HoIrSi3 (I4mm) by DFT (r2SCAN) (remark: 4f moments left out) => net magnetization 0.00 Bohr magnetons per atom
WSiO5 (#9) by r2SCAN+rVV10 => net magnetization 0.00 Bohr magnetons per atom
YBi3(AsO4)4 (#1) by DFT (r2SCAN) => net magnetization 0.00 Bohr magnetons per atom
Ti2TaNb (Immm) by r2SCAN+rVV10 => net magnetization 0.52 Bohr magnetons per atom
Ca2Mg2CuP3 (#187) by r2SCAN+rVV10 => net magnetization 0.00 Bohr magnetons per atom
Ca26HgS27 (#225) by DFT (r2SCAN) => net magnetization 0.00 Bohr magnetons per atom
CdI (P-3m1) by r2SCAN+rVV10 => net magnetization 0.00 Bohr magnetons per atom
HoRhIrSi2 (#129) by DFT (r2SCAN) (remark: 4f moments left out) => net magnetization 0.00 Bohr magnetons per atom
SrGeSi3O9 (#188) by DFT (r2SCAN) => net magnetization 0.00 Bohr magnetons per atom
K3La2InO6 (#12) by DFT (r2SCAN) => net magnetization 0.00 Bohr magnetons per atom
Pt3P2 (R-3m) by DFT (r2SCAN) => net magnetization 0.00 Bohr magnetons per atom
HfBeBi (#129) by r2SCAN+rVV10 (remark: the magnetic order is undecided) => net magnetization 0.11 Bohr magnetons per atom